DFT results

Formula & Symmetry & Case & Method & Remark & Result & experimental value \\
\hline
BaCaZr2O6 & Imm2 & (100) slab, 11.7 Å slab & DFT (LDA) & - & calculated minimum direct band gap 3.882 eV & - \\
HfGeSi4N8 & Pm & - & GFN1-xTB (tight binding) & - & average volume per atom 12.2 A^3/atom & - \\
In2Ga3As5 & Cm & neutral missing As atom (site 2 of 5), relative to the pure elements, supercell of 30 atoms & revPBE & doubtful: it includes the strain energy of another functional's geometry & defect formation energy 1.75 eV & - \\
TiCrC2 & R-3m & - & PET-OMat-S (machine-learned potential) & - & C44 186.0 GPa; Hill-averaged Poisson ratio 0.210; longitudinal wave velocity of the polycrystalline aggregate 9.053 km/s; transverse sound velocity vt of the polycrystalline aggregate 5.482 km/s; Debye temperature from elastic constants 858.0 K & - \\
beta-GaSe & P6_3/mmc & 2D slab, 1-layer slab & DFT (LDA) & - & conduction band minimum below the vacuum level 4.20 eV & GaSe (phase not stated): electron affinity = 3.35 eV \\
Sn3SeTe2 & P-3m1 & P-for-Se substitution, biaxially strained by -0.75% in the (0001) plane ({111} in cubic notation), substituted fraction 1/4 & DFT (PBE) & - & energy of substitution 0.95 eV & - \\
Sc5Al3N8 & C2/m & neutral missing Sc atom (site 2 of 3), periodic cell with 32 atoms & hybrid DFT (HSE06) & doubtful & total magnetic moment per cell 0.250 μ_B; largest single-site spin moment (m_max) 0.293 μ_B & - \\
alpha-quartz GeO2 & P3_221 & - & DFT (r2SCAN) & - & unit-cell edge length a 4.989 Å; cell length c 5.681 Å; mass density 4.256 g/cm3; mean nearest-neighbor separation 1.746 Å; shortest interatomic distance d_min 1.746 Å & a = 4.986, c = 5.647 Å (hexagonal), density = 4.28 g/cm³ (hexagonal quartz-like) \\
GaAl4As5 & Imm2 & (100) slab, 4.0 Å slab & DFT (PBE) & - & calculated electronic band gap 1.87 eV & - \\
YBi2O4Cl & P4/mmm & Sn-for-Bi substitution, 1/8 substitution & DFT (PBE) & - & total magnetic moment per cell 0.999 μ_B & - \\
Al2Cu & P-3m1 & (10-10) slab, 12.5 Å slab & DFT (PBE) & - & specific surface energy 1.10 J/m2 & - \\
PbSnS2 & Amm2 & sheet, 1 layer & r2SCAN+rVV10 & - & cleaving energy 0.52 J/m2 & - \\
AgReO4 scheelite & - & (001) slab, 5.8 Å slab & PW91 & - & conduction band minimum below the vacuum level 4.97 eV & - \\
NaCl-type AgCl & - & (110) slab, 9.6 Å slab & DFT (PBEsol) & - & valence band maximum below the vacuum level 5.47 eV & AgCl (Fm-3m): ionisation energy = 6 eV (photoemission threshold) \\
GaAlN2 & P3m1 & (11-20) surface, 7.9 Å film & HSE06@PBE & - & calculated electronic band gap 3.27 eV & - \\
Sn3GeSe8 & P2/m & 2D slab, 2-layer stack & r2SCAN+D3(BJ) & - & conduction band minimum below the vacuum level 5.53 eV & - \\